First-principles data

PbHgCuAgTe4 (I-4); PBEsol; cell volume per atom: 31.9 Å³ per atom
CuGa3P2S2 (P-4m2); HSE06; calculated Eg: 1.85 eV
ordered Mg0.8Zn0.2O (Immm), under an applied pressure of 8 GPa; PET-OMAD-S (machine-learned potential); mean κ_lat (T = 300 K): 22.24 W m⁻¹ K⁻¹; orientation-averaged phonon thermal conductivity at 300 K for isotopically pure material: 23.51 W m⁻¹ K⁻¹
CuZr4In (P4/mmm); HSE06; DOS within ~0.4 eV of EF: 0.583 states/eV per atom; Γ-point frequency of the computational cell's topmost phonon branch: 211.6 cm⁻¹